{"formula": "FePt2Ga", "sg": "I4/mmm", "xc": "DFT (LDA)", "density of states within about 0.2 eV of the Fermi level [states/eV per atom]": 1.003, "mean Fermi velocity [10⁵ m/s]": 2.547, "spin polarisation near the Fermi level [%]": -73.33, "largest spin moment on one atom [μB]": 2.771}
{"formula": "Sr2MoAgO6", "sg": "C2/m", "xc": "DFT-PBEsol", "volume [Å³ per atom]": 13.2}
{"formula": "rhombohedral Cr₅Ga₂C₃", "sg": "R-3m", "xc": "DFT-r2SCAN", "volume [Å³ per atom]": 10.5}
{"formula": "rhombohedral Nb₂Fe₃Sn₂", "sg": "R3m", "xc": "DFT-PBEsol", "hole mass (harmonic mean over directions) [m_e]": 1.080}
{"formula": "Be4OsGe", "sg": "F-43m", "xc": "DFT-PBEsol", "bulk modulus [GPa]": 187}
{"formula": "B4NP2As", "sg": "Pm", "xc": "DFT-r2SCAN", "hole mass (harmonic mean over directions) [m_e]": 0.307}
{"formula": "orthorhombic Au₉CuAg₂", "sg": "Cmmm", "case": "at p = 8 GPa", "xc": "DFT-PBEsol", "volume [Å³ per atom]": 15.8}
{"formula": "rhombohedral LiVC₂O₆", "sg": "R-3", "xc": "HSEsol", "calculated band gap [eV]": 2.95}